First-principles data

| Crystal | Space group | Case | Theory | Remark | Surface energy σ [J/m^2] |
|---|---|---|---|---|---|
| cerussite (lead carbonate) | Pnma | (010) surface, thickness t = 5.2 Å | DFT-PBEsol | - | 0.4 |
| (100)-oriented ordered AlP₀.₆As₀.₄ surface | Imm2 | thickness t = 3.9 Å | DFT (r2SCAN) | doubtful: it includes the strain energy of another functional's geometry | 0.8 |
| (110)-oriented ordered GaSe₀.₅S₀.₅ surface | Pmn2₁ | thickness t = 10.4 Å | DFT (r2SCAN) | - | 0.5 |
| Ga2CS | R3m | (11-20) surface, 7.0 Å film | PET-OMAD-S (machine-learned potential) | - | 1.0 |